DFT results

vdW-DF-cx predicts that a (001) slab of Ni3Al4 (C2/m) (d_slab = 4.5 Å) has a density of states within about 0.2 eV of the Fermi level of 0.587 states/eV per atom.
GGA-PBEsol predicts that a (010) slab of ZrGeO4 (Cmmm) (d_slab = 13.4 Å) has an ionization energy of 7.39 eV.
vdW-DF-cx predicts that Mg2AgAu (P4/mmm) has a bulk modulus of 84 GPa.
HSE06@PBE gives the (110) surface of Pb7S6Se (C2/m) (8.3 Å film) an ionization energy of 5.13 eV.
GGA-PBE gives Sc substituting for Y in YAuCu4 (F-43m) (1 in 4) a density of states within about 0.4 eV of the Fermi level of 0.493 states/eV per atom.
GGA-PBE gives a (100) slab of CdHg4Te5 (I-4m2) (d_slab = 4.7 Å) an ionization energy of 5.14 eV.
GGA-PBEsol predicts that anatase-type SnO2 has a lattice constant a of 4.015 Å, a lattice constant c of 10.26 Å, a density of 6.051 g/cm³, a mean distance to the nearest neighbour of 2.065 Å and a mean distance from Sn to its 6 nearest neighbours of 2.071 Å. Experimentally, SnO2 (tetragonal, P42/mnm) has a density of 7 g/cm³.
GGA-PBEsol gives a neutral N-site vacancy (V_N) (site 2 of 6) in In3GaAl2N6 (P3m1) (calculated in a cell of 36 atoms) a mean outward shift of the defect site's first shell of neighbours of 0.082 Å and a largest shift of a host atom of 0.345 Å.
GGA-PBEsol predicts that a neutral S-site vacancy (V_S) in a sheet of WSSe (calculated in a cell of 36 atoms) has a height between the outermost atoms of 3.362 Å, a mean outward shift of the defect site's first shell of neighbours of -0.025 Å and a largest shift of a host atom of 0.095 Å.
r²SCAN predicts that a (110) slab of TiRhCoAl (P4mm) (d_slab = 4.2 Å) has a density of states within about 0.2 eV of the Fermi level of 0.738 states/eV per atom.
DFT-LDA predicts that a (110) slab of B2 WMo (d_slab = 4.4 Å) has a density of states within about 0.2 eV of the Fermi level of 1.007 states/eV per atom.
HSE06@PBE predicts that an isolated sheet of 2H-WTe2 (2-layer slab) has an electron affinity of 3.34 eV.